{"formula": "c-BN", "case": "S–H complex (S_N–H_i), charge +1, spin 1/2, about Cs symmetry, nucleus: B with 4 N at 1.53 to 1.59 Å, 2.21 Å from the atom with the most spin, mean of 2 alike", "xc": "r2SCAN on HSE06 geometries", "remark": "this charge is never the stable one", "C_Q(¹¹B) [MHz]": -0.47, "net spin within the atom's Voronoi cell [electrons]": 0.018}